{"formula": "uncovered TiN(100) compared with amorphous SiO₂ having an OH density of 4.1 nm⁻²", "case": "initial uptake of bis(cyclopentadienyl)dihydridomolybdenum after the inhibitor acetylacetone (enol) (100 Pa; a full layer wherever it stays), precursor pressure at the surface 10 Pa", "xc": "transition-state theory on r2SCAN+rVV10 (no better than guessing on published processes)", "remark": "this method missed its lab check on sticking probabilities; first steps on ideal surfaces, not a film's selectivity; one patch of a glass that a learned potential made; the slab has a lower form; this approach missed its lab check on selectivity; uptake on SiO2 may be too high; uptake on TiN(100) may be too low", "log10 of the uptake rate on TiN(100) over that on SiO₂ at 350 °C": -35.9}